## B2 Co1 Fe3 (Fmm2)
MACE-MPA-0 (machine-learned potential) results
shear modulus (VRH average): 152.1 GPa
Hill Young's modulus EH: 374.9 GPa
highest Gamma-point phonon wavenumber of the calculated cell: 526.9 cm⁻¹
alloy formation enthalpy from the I4/mcm parent compounds Fe2B and Co2B: -12.68 meV per atom
Poisson's ratio (Hill): 0.232
longitudinal wave speed cL in a polycrystal: 7.522 km s⁻¹

## ordered Sc0.875Ga0.125N (Cmmm)
GGA-PBEsol results
shear modulus (VRH average): 150.3 GPa
Hill Young's modulus EH: 364.8 GPa
Poisson's ratio (Hill): 0.214
longitudinal wave speed cL in a polycrystal: 9.372 km s⁻¹
speed of sound (shear waves, polycrystal): 5.654 km s⁻¹

## Al1 In3 N3 Sb1 (P3m1)
HSE results
N(E) within ~0.2 eV of EF: 0.113 states/eV per atom

## Al1 As6 Ga1 In4 (P3m1)
r²SCAN results
ΔEf: -0.41 eV/atom

## Bi1 Lu2 O8 Ta1 (C2)
r²SCAN results
mh* (harmonic average over directions): 2.259 m₀

## As6 Si1 Sn5 (Cm)
HSE06+D3(BJ) results
computed bandgap energy: 0.71 eV

## Al2 Ga1 N4 Sc1 (Pm), -1% biaxial strain in the (100) plane
GGA-PBEsol results
E(ε) − E(0): 2.471 meV per atom
mean in-plane stress σ∥ (positive = tensile): -3.415 GPa

## Mg1 Si4 Y2 Zn3 (Fmmm)
HSE12 results
compression modulus: 88 GPa

## As1 In6 N5 (P31m)
WC results
remark: doubtful: it includes the strain energy of another functional's geometry
ΔEf: -0.08 eV/atom

## Ag2 S1 Si1 Sr1 Te3 (Cm), on the lattice of BaAg2SiSTe3
GGA-PBEsol results
computed Eg (direct): 0.796 eV

## Cd3 Mg2 S3 Se2 (R3m), -1.5% biaxial strain in the (0001) plane
GGA-PBEsol results
atomic volume: 24.8 Å³/atom

## Cd3Al3Sb3SO2 (Cm)
SevenNet-l3i5 (machine-learned potential) results
remark: without LO-TO splitting
highest optical phonon frequency at Γ: 619 cm⁻¹

## F1 I2 Y1 (P63/mmc)
DFT-LDA results
compression modulus: 35 GPa

## ordered Hf0.5Ti0.5Zn2 (Pmmm)
GGA-PBEsol results
compression modulus: 119 GPa

## F6 Li1 Rb1 Zr1 (P312), on the lattice of RbLiTiF6
GGA-PBEsol results
remark: without LO-TO splitting
highest optical phonon frequency at Γ: 583 cm⁻¹

## Ba1 Ga1 In1 Pd1 (R3m)
PET-MAD-S 1.6 (machine-learned potential) results
shear modulus (VRH average): 21.33 GPa
Hill Young's modulus EH: 56.40 GPa
C11: 92.85 GPa
C12: 50.16 GPa
C13: 34.79 GPa
C33: 64.90 GPa